Calculated properties

Within HSE06, a Ge dangling bond (back-bonds to two Ge and one Si) near the interface of SiO2 on strain-relaxed Si0.25Ge0.75(001) (Si0.25Ge0.75 side of interface 2, d = 0.5 Å) (remark: one site in one model; one charge is only metastable; this method failed its lab check on Si and SiC) is found to have a (+1/0) charge transition level above the VBM of Si0.25Ge0.75 of -0.40 eV.